Computed values

first intermediate in the aqueous cleavage of the Nb-O bond of NbO(OH)2-ONbO(OH)2 (a cluster model of Nb2O5) by H2O2 (keeping its O-O bond), 3 further explicit waters, etchant at 1 mol/L, a path on which the metal first binds the new group; at this point: with the bond whole and a new group other than water on the metal by ωB97M-V/SMD//B3LYP-D4 → Wiberg bond index of the Nb–O bond to the leaving group 0.42, IAO-derived charge of the niobium center 1.85 e, partial charge on the leaving oxygen from intrinsic atomic orbital analysis -0.82 e